monoclinic NaAlSe$_2$ (C2/c), (001)-plane biaxial strain: -1.6%
functional: HSE
calculated minimum direct band gap: 3.578 eV

cubic Be$_5$Pt (F-43m), -3.6% biaxial strain parallel to (001), zero out-of-plane strain
functional: HSE12
calculated minimum direct band gap: 1.187 eV

In3AlP2As2 (Amm2), +1% uniaxial strain along [001]
functional: GGA-PBEsol
calculated minimum direct band gap: 0.464 eV

magnesite (MgCO3) (R-3c)
functional: ωB97X
calculated minimum direct band gap: 13.06 eV

monoclinic ordered ZnSe$_{0.6}$Te$_{0.4}$ (C2/m), constrained to the Sn$_5$Se$_3$Te$_2$ lattice
functional: r²SCAN
calculated minimum direct band gap: 0.787 eV

ScAsO4 (I41/a)
functional: evGW@r2SCAN
calculated minimum direct band gap: 7.606 eV

orthorhombic KHg$_2$AlS$_4$ (I222), under an applied pressure of 1.5 GPa
functional: mBEEF
calculated minimum direct band gap: 2.429 eV

OF2 (I41/amd), at 1 GPa
functional: HSE06+D3
calculated minimum direct band gap: 6.018 eV

rhombohedral Ge$_5$SSe$_3$Te (R3m)
functional: DFT-LDA
calculated minimum direct band gap: 0.395 eV

monoclinic Rb$_2$Ag$_2$ThO$_4$ (C2/m)
functional: DD-r2SCANH
calculated minimum direct band gap: 4.610 eV

orthorhombic GaAlB$_2$P$_4$ (Amm2)
functional: MS2
calculated minimum direct band gap: 1.188 eV

cubic gallium niobate (F-43m), ε_[110] = +1.5%, uniaxial
functional: DFT-LDA
calculated minimum direct band gap: 4.933 eV